{"formula": "ordered W₀.₅Mo₀.₅Se₂", "sg": "No. 38", "xc": "GFN1-xTB (tight binding)", "remark": "doubtful: it relaxed to a cell whose proportions differ from the given one's by over 8%", "energy difference ΔE with respect to the P6̄m2 arrangement having 0% dissimilar-atom pairs [meV atom⁻¹]": 3.226}
{"formula": "chalcopyrite-type zinc tin antimonide", "case": "-3% biaxial strain parallel to (110)", "xc": "SCAN+rVV10", "calculated band gap Eg [eV]": 0.00, "observed": "unstrained ZnSnSb2 (chalcopyrite, I-42d): band gap 0.4 eV (298 K)"}
{"formula": "WNb2S4Se2", "sg": "P3m1", "xc": "r²SCAN+D3(BJ)", "formation energy from the elements [eV per atom]": -1.04}
{"formula": "ZrBi2Sb", "sg": "Cmc21", "xc": "DFT (PBEsol)", "remark": "without LO-TO splitting", "highest optical phonon frequency at Γ [1/cm]": 175}